Simulation summary

Crystal & Space group & System & Functional & Result & experiment \\
\hline
Al₂HfO₅ & Cmcm, No. 63 & - & r²SCAN & ε_∞ (r2SCAN) 3.34 & - \\
CuAl₂O₄ (copper(II) aluminate) & I4₁/amd, No. 141 & - & r²SCAN+U & largest atomic magnetic moment 0.75 μB; saturation magnetisation μ_0M_s 0.00 T; energetic preference for ferromagnetism over the lowest-lying alternative ordering -4 meV per magnetic atom & - \\
TaPd₁₂Sn₃ & P4/mmm, No. 123 & - & r²SCAN & calculated band gap 0.0 eV & - \\
SrYF5 & C2/c & (010) surface & r²SCAN & E_surf 0.6 J/m² & - \\
Ca₉Ge₅ & P6₃/m, No. 176 & - & HSE & calculated band gap 0.6 eV & - \\
In₄Sn₃O₁₂ & P1̄, No. 2 & - & r²SCAN & density 7.23 g cm⁻³; signed distance to the hull of all other phases (positive above) 39 meV atom⁻¹; atomization energy per atom 4.63 eV/atom & In4Sn3O12 (rhombohedral, R-3): density 7.303 g/cm³ (calculated from X-ray cell) \\
Pt4AlGe3 & Cm & - & r²SCAN & volume per atom 17 Å^3/atom & - \\
SrRhPtSn₂ & P4/nmm, No. 129 & (2 0 1) surface & r²SCAN & WF 3.6 eV & - \\
CaAl2O4 & P6322 & - & r²SCAN+rVV10 & density 2.85 g cm⁻³; signed distance to the hull of all other phases (positive above) 163 meV atom⁻¹; atomization energy per atom 6.23 eV/atom & CaAl2O4 (phase not stated): density 2.981 g/cm³ (298 K, monoclinic) \\
Gd2Hf2O7 & Fd-3m & - & HSE06 (on a learned potential's structures, which DFT didn't relax again where its forces were small, with any size correction from that potential's own relaxations, and in HSE06's lattice) & HSE06-calculated migration energy E_m of Cu_i along the easiest route 1.31 eV & - \\
Bi24CrSb7Te48 & Cm & - & r²SCAN+rVV10 & volume per atom 36 Å^3/atom & - \\
CdSb₂ & I4₁22, No. 98 & Cuᵢ defect & the study of a defect (r²SCAN+rVV10, against HSE06's band edges) & defect formation energy at mid-gap under the most favorable growth conditions 0.15 eV; midgap interstitial formation energy E_form relative to the elemental phase 0.15 eV & - \\